DFT results

compound; symmetry; system; method; remark; result
CaCu5-type YCo5; -; -; DFT-LDA; -; "DOS within ~0.2 eV of E_F 1.711 states/eV per atom; DOS spin polarization near E_F -66.47 %"
Fe2OF3; Cmcm; -1% biaxial strain in the (001) plane; PET-OMat-S (machine-learned potential); not the ground state; mean atomic volume 12 A^3/atom
CdHgSTe; P3m1; -0.5% (0001) biaxial strain; SevenNet-l3i5 (machine-learned potential); -; minimum optical phonon frequency ω_min at the Γ point (imaginary modes negative) 24.73 1/cm
Zr5Al2C3; R-3m; -; DFT (PBEsol); -; DOS within ~0.2 eV of E_F 0.300 states/eV per atom